DFT results

Crystal & Case & Theory & Remark & Average Si-C back-bond ICOHP before surface modification (bonds that stay intact, surface Si that receives 1 added F) [eV] & Mean ICOHP of the intact Si–C back bonds after modification, for surface Si bonded to 1 added F [eV] \\
\hline
initially unpassivated 4H-SiC(11-20) with 11.2 nm⁻² adsorbed F & cell area 1.07 nm² & r2SCAN+rVV10 & a rebuilt layer, which a real surface needn't reach; from a provisional projection & -8.12 & -7.40 \\